RbAgC2 in #131 was studied in rMGGAC, where its electron effective mass equals 0.45 m_e.
cadmium metavanadate in #38 was studied in OFR2, where its electron effective mass equals 1.50 m_e.
Within vdW-DF-cx, BaPbZn2O2S2 in #156 is found to have an electron effective mass of 0.27 m_e.
Within GGA-PBEsol, C6H14N2O10 in #2 is found to have an electron effective mass of 4.87 m_e.